Simulation summary

formula & case & theory & remark & result \\
\hline
surface step SiF* + H* → HF* + Si* over Si-terminated TaSi₂(101̄2) & - & optB88-vdW//rev-vdW-DF2 & not checked against measurements & ΔE of reaction with adsorbates at infinite separation 1.49 eV \\
Nb(110) with 3.3 Br per nm² on its terrace & etch step *NbBr2 + *Br → NbBr3(g) (the Nb is an adatom, and takes Br from the terrace), 1.23 nm² cell & RPBE//r2SCAN+rVV10 & not checked against measurements & surface reaction energy before product desorption 0.21 eV \\